Computed values

Q: What does r2SCAN give for a (11-20) surface slab of Ba2AuCu (about 9 Å thick)?
A: The theoretical band gap is 0.0 eV.

Task: estimate the r2SCAN+D3(BJ) result for a V(Te)^× center (site 1 of 3) in ScSb3Se3Te3 in Cm (30-atom cell, from the pure elements).
Answer: E_f 1.6 eV

Task: estimate the PBEsol result for a Ru(Nb) center in cubic double perovskite Sr2AlNbO6 (1 in 4) (remark: doubtful: two programs disagree under PBEsol).
Answer: largest on-site spin moment 1.421 μB

Q: What does r2SCAN give for a (0001) film of AuCu2Sn4 (about 9 Å thick (on the ordered crystal's own axes), with Bi for the outermost Sn) (remark: doubtful)?
A: The electron work function is 4.3 eV.

Q: What does r2SCAN give for a Ta(Hf) center (13-fold site) in Hf3Pd4Ge2Si2 in C2/m (1 in 9)?
A: The substitutional energy is 1.7 eV.

Task: estimate the GAM result for CdSnGeO4 in Pmc21.
Answer: theoretical widest gap in the density of states around E_F 0.436 eV and theoretical ε(lowest unoccupied) − ε(highest occupied) 0.436 eV

Task: estimate the PBEsol+SOC result for the (100) surface of Cu2Ru3O8 in C2/m (4.7 Å film).
Answer: electronic DOS in a window of about ±0.2 eV centered on the Fermi energy 0.719 states/eV per atom, largest on-site spin moment 0.892 μB and largest orbital moment magnitude on any atom 0.027 μB

Task: estimate the HSE06 result for the (010) surface of BaRu2Ge2 in Fddd (15.7 Å film) (remark: doubtful: it includes the strain energy of another functional's geometry).
Answer: γ_surf 1.6 J m-2